Computed values

Formula	Space group	Case	Theory	Lowest zone-centre optic mode frequency (negative when imaginary) [cm-1]
β-USi2	P6/mmm	+3% biaxial strain in the (10-10) plane	LDA	175.2
trigonal Mn<sub>6</sub>C	P-31m	-	HSEsol	189.2
PtPd5As	P4/mmm	-	MACE-MPA-0 (machine-learned potential)	80.11
orthorhombic Mg<sub>2</sub>Lu<sub>3</sub>In	Cmmm	-	MACE-MPA-0 (machine-learned potential)	31.67
rhombohedral Hf<sub>6</sub>NO	R-3	-	PBEsol	90.16
HfZr3SiO10	R3m	-	SevenNet-0 (machine-learned potential)	-428.6
PtPdGeSi	P4mm	-	PBEsol	106.8
tetragonal MgHgSn<sub>2</sub>As<sub>4</sub>	I-4	-	MACE-MPA-0 (machine-learned potential)	19.60
cubic Cd<sub>2</sub>Gd	Fd-3m	-	SevenNet-0 (machine-learned potential)	30.30
hexagonal Ti<sub>2</sub>ZrRuN<sub>4</sub>	P-6m2	-	SevenNet-l3i5 (machine-learned potential)	-346.3
Sr2ZnO3	P-3m1	-	LDA	64.85
monoclinic Cs<sub>2</sub>Sn<sub>2</sub>STe<sub>2</sub>	C2/m	-	MACE-MPA-0+D3(BJ) (machine-learned potential)	28.71